crystal & system & functional & mean bond length from Ti to the ligand's phenolic O [Å] & mean Ti–OH bond distance [angstrom] & d_avg(Ti–OH₂) [angstrom] & no. of H-bonds donated to outer H₂O & hydrogen-bond number NHB (donor: outer waters, acceptor: solute) \\
\hline
[Ti(C6H5O)(OH)3(H2O)](aq) & trigonal bipyramidal, singlet, ligand bound by 1 phenolic O; ligand, in any protonation state: phenolate & B3LYP-D4/C-PCM with 12 explicit outer waters & 1.888 & 1.845 & 2.179 & 5 & 4 \\